formula & space group & system & functional & remark & energy of substitution [eV] \\
\hline
Sn$_{2}$GeSTe$_{2}$ & P3m1, #156 & Ga at the Ge position, substitution level 1/4 & DFT (PBEsol) & doubtful: it includes the strain energy of another functional's geometry & -0.1 \\
Na3Ag2Cl5 & C2/m & Br substituting for Cl (site 1 of 3), 1 in 15 & DFT (PBE) & - & 0.4 \\
R8 germanium & R-3, #148 & In substitutional (site 2 of 2), substitution level 1/32 & PET-OMat-S (machine-learned potential) & - & 0.4 \\
SnSi$_{3}$Ge$_{4}$ & P1, #1 & Bi at the Ge position (site 1 of 4), substitution level 1/16 & r2SCAN meta-GGA & - & 1.5 \\